Calculated properties

* β-Ga2O3 [C2/m], Si on O's site, threefold (two tetrahedral Ga neighbors) O site, neutral, Si relaxed off the site, 1e20 defects/cm³, axes b < c < a: PBEsol (partly with r2SCAN force constants) + T-matrix and Boltzmann transport (remark: the same calculation in r2SCAN missed its lab check) lattice contribution to the thermal conductivity parallel to a at room temperature 10.2 W/(m K), lattice contribution to the thermal conductivity along [010] at room temperature 15.9 W/(m K), lattice thermal conductivity perpendicular to the ab plane at room temperature 13.3 W/(m K)
* monoclinic HfO2 [P21/c], Mg on Hf's site, charge +1, 1 unpaired electron, no free-carrier scattering, 1e20 defects/cm³, averaged over directions: PBEsol (partly with r2SCAN force constants) + T-matrix and Boltzmann transport (remark: the same calculation in r2SCAN missed its lab check on dopants that give free carriers; the defect's scattering is probably a little low; leaves out scattering by the defect's spin or reorientation; the host's anharmonic force constants fit less well than usual; rough, as a distortion around the defect is nearly unstable) phonon thermal conductivity at room temperature with defect-induced force-constant changes but no mass difference 7.85 W/(m K)
* indium phosphide (InP), C_i, charge +2, no free-carrier scattering, 1e20 defects/cm³: r2SCAN + T-matrix and Boltzmann transport (remark: this method missed its lab check on dopants that give free carriers; the defect's scattering is probably a little low) phonon thermal conductivity at room temperature with mean free paths limited to 20 nm by boundary scattering 3.20 W/(m K), phonon thermal conductivity at room temperature with mean free paths limited to 100 nm by boundary scattering 5.61 W/(m K), phonon thermal conductivity at room temperature with mean free paths limited to 1000 nm by boundary scattering 8.35 W/(m K)
* cubic BAs [F-43m], interstitial Mo, neutral: r2SCAN + T-matrix and Boltzmann transport (remark: this method missed its lab check) lattice thermal conductivity at room temperature for a defect concentration of 1 × 10¹⁷ cm⁻³ 1380 W/(m K), lattice thermal conductivity κL (300 K, 1e18 defects/cm³) 978 W/(m K), kL (300 K, defect conc. 1e19 cm⁻³) 320 W/(m K), κL at room temperature with 1 × 10²⁰ defects/cm³ 87.0 W/(m K)